With DFT-r2SCAN, we obtain for zinc silicate (Pbca, orthorhombic) a bulk modulus of 121 GPa.
Calculations on SiO2 (001) (I-42d) covered by orthorhombic ZnSb (100) with r2SCAN+rVV10 with HSE06 band edges yield a valence offset (film less substrate) of 4.73 eV and a conduction offset (film less substrate) of -2.43 eV.
Calculations on TiSi2 (010) (Cmcm)/orthorhombic HfSi2 (010) with r2SCAN+rVV10 yield a work of separation of 4.71 J/m², a shortest distance across of 2.63 Å and a contact potential of -0.0690 eV.
Calculations on monolayer BN stacked on monolayer WSSe with r2SCAN+rVV10 yield a binding energy of 17.4 meV/Å², a spacing of 3.55 Å and an interface dipole of -0.135 eV.
Calculations on the barium lutetium oxide Ba3Lu4O9 (R32, rhombohedral) with DFT-r2SCAN yield a shear modulus of 58 GPa and a Young's modulus of 150 GPa.
Calculations on P63/mmc CaIn2P2(10-12) on Fd-3m Si(100), fit 2 with r2SCAN+rVV10 with HSE06 band edges yield a valence offset (film less substrate) of 0.279 eV and a conduction offset (film less substrate) of 0.305 eV.
Calculations on trigonal BaMg2P2 (0001)/tetragonal CuGaS2 (110) with r2SCAN+rVV10 yield a work of separation of 0.925 J/m², a shortest distance across of 2.28 Å and an interface dipole of -1.79 eV.
Calculations on the AlxGa1−xN (x = 0.75)–InxGa1−xN (x = 0.125) heterointerface on GaN(0001) with HSE06 + spin-orbit coupling yield an electron barrier from the first layer into the second of -1.24 eV, a calculated first layer's gap of 4.54 eV and a calculated second layer's gap of 2.75 eV.